DFT results

## RhCu2Al3 (P-3m1), (11-20) facet, 6.3 Å film
SOGGA results
density of states within about 0.2 eV of the Fermi level: 0.392 states/eV per atom

## Co, film with its surfaces parallel to the (0001) planes, about 10 Å thick, with Rh for the outermost Co
DFT (r2SCAN) results
density of states within about 0.2 eV of the Fermi level: 0.923 states/eV per atom
spin polarisation near the Fermi level: -51.39 %
largest spin moment on one atom: 2.047 μB

## Ag5Cu4 (I4/mmm), (101) facet, 11.3 Å film
DFT-PBEsol results
density of states within about 0.2 eV of the Fermi level: 0.302 states/eV per atom

## Mg2Pd4Sn3, film with its surfaces parallel to the (001) planes, about 9 Å thick ({0001} on the underlying hexagonal axes)
optB88-vdW results
density of states within about 0.2 eV of the Fermi level: 0.660 states/eV per atom

## YRh2Zn4 (P42/mnm), (100) facet, 3.7 Å film
optB88-vdW results
density of states within about 0.2 eV of the Fermi level: 0.390 states/eV per atom

## NiFe (I41/amd), (110) facet, 9.9 Å film
DFT (r2SCAN) results
density of states within about 0.2 eV of the Fermi level: 0.769 states/eV per atom
spin polarisation near the Fermi level: -63.99 %
largest spin moment on one atom: 3.266 μB

## VPt2S4Te2 (C2/m)
DFT (r2SCAN) results
remark: doubtful
density of states within about 0.2 eV of the Fermi level: 0.294 states/eV per atom
spin polarisation near the Fermi level: 61.47 %

## V11Ir (Immm), (001) surface, 6.2 Å film
r2SCAN+SOC results
density of states within about 0.2 eV of the Fermi level: 1.362 states/eV per atom

## Mg2Eu (P63/mmc), (10-10) surface, 10.8 Å film
DFT (r2SCAN) results
density of states within about 0.2 eV of the Fermi level: 0.893 states/eV per atom
spin polarisation near the Fermi level: 27.67 %
largest spin moment on one atom: 7.228 μB

## MgScNi (P4/mmm), (110) surface, 9.0 Å film
DFT-PBEsol results
density of states within about 0.2 eV of the Fermi level: 0.743 states/eV per atom

## Nb2Mo3Si10 (Fmmm), (001) facet, 11.4 Å film
r2SCAN+SOC results
density of states within about 0.2 eV of the Fermi level: 0.370 states/eV per atom

## VMo (Fd-3m), (001) surface, 10.6 Å film
LDA+SOC results
density of states within about 0.2 eV of the Fermi level: 1.163 states/eV per atom
largest spin moment on one atom: 1.443 μB
largest orbital moment on one atom, in size: 0.060 μB

## NbCuAl (I4mm), (110) facet, 12.2 Å film
DFT (r2SCAN) results
density of states within about 0.2 eV of the Fermi level: 0.483 states/eV per atom

## V8Sn (I4/mmm)
DFT (LDA) results
density of states within about 0.2 eV of the Fermi level: 1.222 states/eV per atom

## PtIn2 (Fm-3m), (311) facet, 3.8 Å film
DFT (LDA) results
density of states within about 0.2 eV of the Fermi level: 0.721 states/eV per atom

## LaRuIn (P-62m), (10-10) facet, 19.3 Å film
DFT-PBEsol results
density of states within about 0.2 eV of the Fermi level: 0.679 states/eV per atom

## Ir6Al2B, film with its surfaces parallel to the (111) planes, about 9 Å thick (on the ordered crystal's own axes)
DFT (LDA) results
density of states within about 0.2 eV of the Fermi level: 0.897 states/eV per atom

## Fe3PtNi2 (Pmma), (100) facet, 5.5 Å film
DFT-PBEsol results
density of states within about 0.2 eV of the Fermi level: 1.028 states/eV per atom
spin polarisation near the Fermi level: -58.02 %
largest spin moment on one atom: 3.075 μB

## Yb3AuIn3Ge2 (P-62m), (10-10) facet, 6.3 Å film
GAM results
density of states within about 0.2 eV of the Fermi level: 0.941 states/eV per atom

## V5Se4 (I4/m), (101) facet, 12.3 Å film
hybrid DFT (HSE06) results
remark: doubtful: the cells may differ in a second way, such as a distortion that only some of them made, so their differences needn't come from the stated change
density of states within about 0.2 eV of the Fermi level: 0.277 states/eV per atom

## BaCuSn (C2/m), (110) facet, 8.3 Å film
rMS-RPBEl results
density of states within about 0.2 eV of the Fermi level: 0.723 states/eV per atom

## BaLaTe2 (R-3m), (11-20) surface, 4.6 Å film
DFT-PBEsol results
density of states within about 0.2 eV of the Fermi level: 0.920 states/eV per atom

## Ru2Ni3Cu2 (R-3m), (11-20) surface, 6.5 Å film
DFT (r2SCAN) results
density of states within about 0.2 eV of the Fermi level: 0.963 states/eV per atom
spin polarisation near the Fermi level: -42.75 %
largest spin moment on one atom: 0.912 μB

## Sc2N (P63mc), (11-20) surface, 9.6 Å film
optPBE-vdW results
density of states within about 0.2 eV of the Fermi level: 0.990 states/eV per atom

## MgScZr2 (P4mm), (110) facet, 4.5 Å film
rev-vdW-DF2 results
density of states within about 0.2 eV of the Fermi level: 1.379 states/eV per atom

## W3Mo2Ni (Amm2), (010) surface, 4.8 Å film
HISS results
density of states within about 0.2 eV of the Fermi level: 0.636 states/eV per atom

## ScRuNiZn (F-43m), (110) surface, 4.3 Å film
hybrid DFT (HSE06) results
density of states within about 0.2 eV of the Fermi level: 0.636 states/eV per atom

## Au2Pd3Sn2 (C2/m), (100) facet, 9.0 Å film
hybrid DFT (HSE06) results
density of states within about 0.2 eV of the Fermi level: 0.352 states/eV per atom

## LaPdAuGe2 (P4/nmm), (100) facet, 6.6 Å film
hybrid DFT (HSE06) results
density of states within about 0.2 eV of the Fermi level: 0.485 states/eV per atom

## V2Co2Zn (P4/mbm), (101) surface, 9.9 Å film
BEEF-vdW results
density of states within about 0.2 eV of the Fermi level: 1.085 states/eV per atom

## NiAu2 (I4/mmm), (110) surface, 6.0 Å film
DFT (r2SCAN) results
remark: doubtful
density of states within about 0.2 eV of the Fermi level: 1.297 states/eV per atom

## Ti2RhC (R-3m), (11-20) surface, 7.4 Å film
DFT (r2SCAN) results
density of states within about 0.2 eV of the Fermi level: 0.695 states/eV per atom